Computed values

Within ωB97M-V//r²SCAN+rVV10, the reaction O-H* + Ir(MeCp)(chd) → O-Ir(chd)* + MeCpH (Ir(MeCp)(chd) = (1,3-cyclohexadiene)(methylcyclopentadienyl)iridium) on methylated amorphous SiO2 (a model of SiOCH), with 2.8 Si-CH3 and 1.4 OH per nm² (1.45 nm² cell) (remark: r2SCAN+rVV10 missed its lab check on barriers; one patch of a glass that a learned potential made; the slab may have a lower form) is found to have an activation barrier relative to the adsorbed state of 1.90 eV and a transition-state energy referenced to the reactants at infinite separation of 1.01 eV.
Within HSE06-D3(BJ)//r²SCAN+rVV10, the reaction O-H* + Ru(cymene)(chd) → O-Ru(cymene)(chd·H)* (Ru(cymene)(chd) = (1,3-cyclohexadiene)(p-cymene)ruthenium) on hydroxylated m-ZrO2(-111), bridging OH coverage 4.5 nm⁻² (1.33 nm² supercell) (remark: r2SCAN+rVV10 missed its lab check on barriers; a lower path may exist; the saddle may be that of another motion) is found to have an activation barrier relative to the adsorbed state of 1.22 eV and a transition-state energy referenced to the reactants at infinite separation of -0.26 eV.
Within RPBE//r²SCAN+rVV10, the reaction RuCp2 → C10H9Ru* + H* (by C-H scission; RuCp2 = bis(cyclopentadienyl)ruthenium) on bare TiC(100) surface (1.21 nm² supercell) (remark: r2SCAN+rVV10 missed its lab check on barriers) is found to have an activation barrier relative to the adsorbed state of 1.34 eV and a transition-state energy referenced to the reactants at infinite separation of 1.62 eV.
Within RPBE//r²SCAN+rVV10, the reaction CH3O3S* + H2 → MeSO3H + H* at a full inhibitor layer of methanesulfonic acid (bound by MeSO3H → CH3SO3* + ½ H2; 5.6 per nm²) on bare TiN(100) (1.78 nm² cell) (remark: r2SCAN+rVV10 missed its lab check on layers' densities and losses) is found to have an activation barrier relative to the adsorbed state of 2.79 eV, a transition-state energy referenced to the reactants at infinite separation of 2.80 eV, an energy of the adsorbed products relative to the separated reactants of 2.24 eV, a ΔE, separated reactants → separated products of 1.14 eV and a byproduct desorption energy, E_des of -1.09 eV.
The reaction Si-H* + Si3H8 → Si-SiH3* + SiH3(SiH3) on Si(110), with one H on each top Si atom (1.25 nm² cell) was studied in optB88-vdW//r²SCAN+rVV10 (remark: r2SCAN+rVV10 missed its lab check on barriers), where its activation barrier relative to the adsorbed state equals 2.48 eV and its transition-state energy referenced to the reactants at infinite separation equals 1.99 eV.
Within HSE06-D3(BJ)//r²SCAN+rVV10, the reaction Ru(dmbd)(CO)3 → Ru(dmbd)(CO)2* + CO (Ru(dmbd)(CO)3 = tricarbonyl(2,3-dimethylbutadiene)ruthenium) on Al2O3 (amorphous, 7.2 surface F per nm²) (1.11 nm² supercell) (remark: r2SCAN+rVV10 missed its lab check on barriers; one patch of a glass that a learned potential made; the slab has a lower form) is found to have an activation barrier relative to the adsorbed state of 1.59 eV and a transition-state energy referenced to the reactants at infinite separation of 0.34 eV.
Within HSE06-D3(BJ)//r²SCAN+rVV10, the reaction WF5* + H2 → WHF4* + HF on O-WF5*-bearing amorphous HfO2 surface with 6.7 OH per nm², made by O-H* + WF6 → O-WF5* + HF (1.19 nm² supercell) (remark: not checked against measurements; one patch of a glass that a learned potential made; the precursor's own reaction is doubtful) is found to have an activation barrier relative to the adsorbed state of 1.69 eV, a transition-state energy referenced to the reactants at infinite separation of 1.54 eV, an energy of the adsorbed products relative to the separated reactants of 0.33 eV, a ΔE, separated reactants → separated products of 0.64 eV and a byproduct desorption energy, E_des of 0.31 eV.
Within rev-vdW-DF2//r²SCAN+rVV10, the reaction C3H7O* → C3H7* + O* at a full inhibitor layer of isopropanol (bound by iPrOH → C3H7O* + ½ H2; 4.0 per nm²) on clean W(110) (1.48 nm² supercell) (remark: r2SCAN+rVV10 missed its lab check on layers' densities and losses; a higher saddle may lie on the way; an unconfirmed saddle; its electronic state is in doubt) is found to have a kinetic barrier of 0.64 eV.
The reaction Ru(dmbd)(CO)3 → Ru(dmbd)(CO)2* + CO (Ru(dmbd)(CO)3 = tricarbonyl(2,3-dimethylbutadiene)ruthenium) on hydrogen-terminated 4H-SiC(0001) surface with one H bonded to each topmost Si (0.98 nm² supercell) was studied in rev-vdW-DF2//r²SCAN+rVV10 (remark: r2SCAN+rVV10 missed its lab check on barriers; on the hexagonally stacked one of this polytype's two terraces), where its activation barrier relative to the adsorbed state equals 1.73 eV and its transition-state energy referenced to the reactants at infinite separation equals 1.31 eV.
Within optB88-vdW//r²SCAN+rVV10, the reaction O-H* + MoCl5 → O-MoCl4* + HCl at a full inhibitor layer of bis(dimethylamino)dimethylsilane (bound by SiMe2(NMe2)2 + H* → SiC4H12N* + C2H7N; 2.0 per nm²) on amorphous MoO3 slab with a surface OH density of 4.1 per nm², modeling the native oxide on molybdenum (1.46 nm² supercell) (remark: not checked against measurements; a structure isn't fully relaxed; from a constrained structure, not a true saddle; its electronic state is in doubt; one patch of a glass that a learned potential made) is found to have an activation barrier relative to the adsorbed state of 0.51 eV.
The reaction C2H5S2* → C2H4 + HS* + S* at a full inhibitor layer of 1,2-ethanedithiol (bound by ethanedithiol → C2H5S2* + ½ H2; 3.2 per nm²) on clean Ru(0001) (1.57 nm² supercell) was studied in optB88-vdW//r²SCAN+rVV10 (remark: r2SCAN+rVV10 missed its lab check on layers' densities and losses), where its kinetic barrier equals 0.11 eV.
Within optB88-vdW//r²SCAN+rVV10, the reaction Ru(dmbd)(CO)3 → Ru(dmbd)(CO)2* + CO (Ru(dmbd)(CO)3 = tricarbonyl(2,3-dimethylbutadiene)ruthenium) on Si0.5Ge0.5(100)-(2×1), with one H on each dimer atom (1.22 nm² cell) (remark: r2SCAN+rVV10 missed its lab check on barriers; one random arrangement of the alloy) is found to have an activation barrier relative to the adsorbed state of 1.51 eV and a transition-state energy referenced to the reactants at infinite separation of 0.79 eV.